Simulation summary

According to PET-OMat-S (machine-learned potential), α-silicon nitride (space group P31c) (+0.5% biaxial strain in the (0001) plane) has a total energy per atom referenced to zero strain of 0.740 meV atom⁻¹ and a mean in-plane stress σ_∥ (positive = tensile) of 2.239 GPa.
According to DFT (PBEsol), GaAl4As5 (space group R3m) (-0.5% biaxial strain in the (11-20) plane) has a total energy per atom referenced to zero strain of 0.570 meV atom⁻¹ and a mean in-plane stress σ_∥ (positive = tensile) of -0.755 GPa.
According to PET-OMat-S (machine-learned potential), Ni6GeSi (space group P4/mmm) (-1% uniaxial strain along [001]) has a total energy per atom referenced to zero strain of 0.629 meV atom⁻¹ and a longitudinal stress in uniaxial tension (+) or compression (−) of -1.846 GPa.
According to PW91, cubic LaAlO3 (space group Pm-3m) (+0.8% uniaxial strain along [111]) has a total energy per atom referenced to zero strain of 0.752 meV atom⁻¹ and a longitudinal stress in uniaxial tension (+) or compression (−) of 2.835 GPa.